Computed values

CaZn2PCl3 (space group #6), at the lattice parameters of CaZn2PBr3; evGW0@r²SCAN; computed smallest direct gap: 4.120 eV